NbPtSe4 (niobium platinum selenide) (P2/m, No. 10) was studied in r2SCAN+D3(BJ), where its cell parameter a equals 5.901 Å, its unit-cell edge length b equals 3.641 Å, its cell length c equals 6.265 Å, its ρ equals 7.450 g cm⁻³, its ⟨dNN⟩ equals 2.545 Å and its conventional unit cell angle β equals 90.53 deg.
Within GGA-PBEsol, Ag5AsBr2 (R-3m, No. 166) (external pressure of 1 GPa) is found to have a cell parameter a of 4.308 Å, a cell length c of 32.51 Å, a ρ of 7.380 g cm⁻³, a ⟨dNN⟩ of 2.685 Å, a d_min(Br–first shell) of 2.872 Å and a longest Br bond length in the first coordination shell of 3.172 Å.
Within GGA-PBEsol, hcp yttrium (external pressure of 4.5 GPa) is found to have a cell parameter a of 3.472 Å, a cell length c of 5.446 Å, a ρ of 5.193 g cm⁻³, a ⟨dNN⟩ of 3.381 Å, a d_min(Y–first shell) of 3.381 Å and a longest Y bond length in the first coordination shell of 3.472 Å. As measured, Y (hcp, P63/mmc) at ambient pressure has a density of 4.47 g/cm³ (293 K). As measured, Y (hexagonal, P63/mmc) at ambient pressure has a = 3.65 Å.
Within r²SCAN, CsLuTi2O6 (Amm2) (at 1.5 GPa) is found to have a cell parameter a of 7.667 Å, a unit-cell edge length b of 5.660 Å, a cell length c of 5.781 Å, a ρ of 6.614 g cm⁻³, a ⟨dNN⟩ of 2.005 Å and a d_min(Cs–first shell) of 2.830 Å.